{"formula": "B1 MgO", "case": "(001) surface, 17.0 Å slab", "xc": "PET-OMAD-S (machine-learned potential)", "E_surf [J m⁻²]": 1.0, "lab value": "surface energy = 1.2 J/m² (rock-salt, (001) face)"}
{"formula": "MnAu4", "sg": "I4/m", "case": "(110) surface, 13.7 Å slab", "xc": "DFT (PBEsol)", "E_surf [J m⁻²]": 1.4}
{"formula": "HfO2", "sg": "P42/nmc", "case": "(100) surface, 3.5 Å film", "xc": "SevenNet-0 (machine-learned potential)", "E_surf [J m⁻²]": 0.9}
{"formula": "ordered Ga0.25Al0.75As0.25Sb0.75", "sg": "R3m", "case": "(11-20) surface, 10.8 Å slab", "xc": "DFT (PBE)", "E_surf [J m⁻²]": 0.5}
{"formula": "CsZr2As2", "sg": "I4/mmm", "case": "(100) surface, 4.5 Å slab", "xc": "PET-OMAD-S (machine-learned potential)", "E_surf [J m⁻²]": 0.9}
{"formula": "LiScTe4", "sg": "P21/c", "case": "(001) surface, 13.9 Å film", "xc": "DFT (PBEsol)", "E_surf [J m⁻²]": 0.3}
{"formula": "Nb4C3", "sg": "R-3m", "case": "(11-20) surface, 7.8 Å film", "xc": "DFT (PBE)", "remark": "doubtful: it includes the strain energy of another functional's geometry", "E_surf [J m⁻²]": 3.1}
{"formula": "Mg3Cd2O5", "sg": "Immm", "case": "(010) surface, 6.7 Å film", "xc": "DFT (PBE)", "remark": "doubtful: it includes the strain energy of another functional's geometry", "E_surf [J m⁻²]": 0.5}
{"formula": "HfGeO4", "sg": "Cmmm", "case": "(100) surface, 6.6 Å slab", "xc": "MACE-MPA-0+D3(BJ) (machine-learned potential)", "E_surf [J m⁻²]": 0.8}
{"formula": "TiTaC2", "sg": "R-3m", "case": "(10-10) surface, 5.4 Å slab", "xc": "DFT (PBEsol)", "E_surf [J m⁻²]": 4.2}
{"formula": "GeSb2Se4", "sg": "R-3m", "case": "(11-20) surface, 9.6 Å slab", "xc": "DFT (PBEsol)", "remark": "doubtful: the cell's symmetry or starting geometry may have kept it from a lower structure", "E_surf [J m⁻²]": 0.2}
{"formula": "ZrSi2", "sg": "Fddd", "case": "(110) surface, 11.0 Å slab", "xc": "DFT (PBEsol)", "remark": "doubtful: it includes the strain energy of another functional's geometry", "E_surf [J m⁻²]": 2.3}